Computed values

The reaction MoO2Cl2 → MoO2Cl* + Cl* (dissociative adsorption) on bare rutile TiO2(110) (1.15 nm² cell) was studied in r²SCAN+rVV10 (remark: sensitive to the slab's thickness), where its new Mo-O bond length in the product equals 1.81 Å and its new Cl-Ti bond length in the product equals 2.22 Å.
A sodium atom occupying a gallium lattice site (NaGa) in zinc-blende GaAs (space group F-43m) (charge -2) was studied in GGA-PBEsol (remark: its small supercell probably lowers the symmetry; rough, as an atom is too loosely held to be harmonic), where its on-site force constant of Na along the softest direction equals 5.2 eV/Å², its on-site force constant of Na along the intermediate principal axis equals 5.2 eV/Å² and its largest eigenvalue of the on-site force-constant matrix of Na equals 5.3 eV/Å².
Cl adatom layer on CoSi₂(110) terminated by both Co and Si atoms (1.21 nm² cell) was studied in optB88-vdW//rev-vdW-DF2 (remark: not checked against measurements), where its average formation energy per adsorbate with respect to Cl₂ gas, 10.7 adsorbates/nm² equals -1.67 eV and its average formation energy per adsorbate with respect to Cl₂ gas, 13.2 adsorbates/nm² equals -1.24 eV.
Within rev-vdW-DF2, the surface reaction Hf(NH₂)Cl₃(ads) + H(ads) → Hf(NH₂)Cl₂(ads) + HCl(ads) on Hf/N-terminated HfN(100) (remark: this method missed its lab check; the program warned about an electronic state; freeing the products takes more than this barrier; a much lower path may exist; probably too high; only an estimate, as no saddle converged; a reactant or product has no intact minimum) is found to have an ETS − EIS, with the reactants adsorbed separately as the initial state of 3.04 eV.
Within r²SCAN-D4//ωB97X-D3(BJ), the gas-phase dissociative electron attachment e⁻ + TaCl4(OAc) → TaCl3(OAc) + Cl⁻ (remark: not checked against measurements) is found to have a thermodynamic threshold energy at 0 K of 0.47 eV.
Within r²SCAN+rVV10, (Ca, Ta)-codoped GaN in the rocksalt structure (33.3% and 16.7% of cation sites, respectively) (stress-free, one quasi-random Ga24Ca16Ta8N48 cell) is found to have an average Bader charge per Ga atom of 1.60 e, an average Bader charge per Ta atom of 2.56 e, an average Bader charge per Ca atom of 1.45 e and an average Bader charge per N atom of -1.71 e.
a shorted capacitor of polar (Pca21) Hf0.5Zr0.5O2 (001) between TaN(001) electrodes (8 cation planes thick, ordered alloy, rock-salt TaN strained to fit the film, abrupt single-domain model, polarization counted from cubic fluorite, planes counted from the interface that the polarization points away from) was studied in r²SCAN+rVV10 (remark: not checked against measurements; the electrode is strained by up to 6.9%), where its avg. cation Bader charge, cation plane no. 7 equals 2.66 e and its avg. cation Bader charge, cation plane no. 8 equals 2.44 e.
Within ωB97M-V//ωB97X-D3(BJ), the gas-phase dissociation TiF4(thf)⁻ → TiF3(thf)⁻ (as loosely held pieces) + F (thf: tetrahydrofuran) (remark: not checked against measurements; a ground state's spin is unsure) is found to have a dissociation energy at 0 K of 6.28 eV.